We ran PET-OMat-S (machine-learned potential) on ordered Sc<sub>0.5</sub>Al<sub>0.5</sub>N (space group P4/mmm, tetragonal) and found that its average volume per atom is 10 Å³/atom.